trifluorochlorosilane (space group R3m) by r²SCAN => D$_{calc}$ 1.85 g/cm3, energy relative to competing phases 20 meV/atom, cohesive energy 4.60 eV per atom
KCuBr$_{4}$ (space group P2$_{1}$/c) by HSE06 => calculated smallest direct gap 1.42 eV
Li3VS4 (space group I-42m) by r2SCAN+rVV10 => calculated smallest direct gap 2.02 eV
Fe$_{2}$TaSi (space group Fm$\bar{3}$m) by PBE => maximum local magnetic moment 0.90 Bohr magnetons, magnetisation μ$_{0M}$ 0.00 T, absolute spin polarisation at the Fermi level 0.0 %, energy of the lowest non-ferromagnetic order relative to the ferromagnetic state -20 meV per magnetic atom
KSrSb (space group P4/nmm) by r²SCAN => calculated VBM–CBM gap 1.7 eV
Ba$_{2}$AgAuSb$_{2}$ (space group P$\bar{6}$m2) by PBE => ΔE$_{f}$ -0.9 eV per atom
dicobalt carbide (space group P4$_{2}$/mnm) by PBE => maximum local magnetic moment 0.22 Bohr magnetons, magnetisation μ$_{0M}$ 0.18 T, absolute spin polarisation at the Fermi level 49 %, energy of the lowest non-ferromagnetic order relative to the ferromagnetic state 3 meV per magnetic atom
RbPaS$_{3}$ (space group C2/m) by HSE06 => calculated smallest direct gap 2.90 eV
KLiCoO$_{2}$ (space group P2$_{1}$/c) by r²SCAN => V/N 13 Å3/atom
CoPa$_{2}$O$_{6}$ (space group C2/c) by r2SCAN+U => maximum local magnetic moment 2.62 Bohr magnetons, magnetisation μ$_{0M}$ 0.00 T, energy of the lowest non-ferromagnetic order relative to the ferromagnetic state -1 meV per magnetic atom
Ba$_{12}$Ni$_{2}$Sn$_{3}$ (space group I4/mmm) by r²SCAN => D$_{calc}$ 4.88 g/cm3, cohesive energy 2.89 eV per atom, density of states at the Fermi level 0.43 per eV per atom
manganese(II) molybdate (space group P6$_{3}$mc) by r2SCAN+U => net magnetic moment μ 0.0 Bohr magnetons per atom
KCuNiF$_{6}$ (space group P4/nmm) by r2SCAN+U => V/N 13 Å3/atom
Ta$_{3}$CN (space group P3m1) by r2SCAN+rVV10 => D$_{calc}$ 15.13 g/cm3, energy relative to competing phases 127 meV/atom, cohesive energy 8.38 eV per atom, density of states at the Fermi level 0.14 per eV per atom
Ba2SbH (space group P4/nmm) by r2SCAN+rVV10 => ΔE$_{f}$ -1.1 eV per atom
β-BaCu$_{4}$S$_{3}$ by r²SCAN => net magnetic moment μ 0.0 Bohr magnetons per atom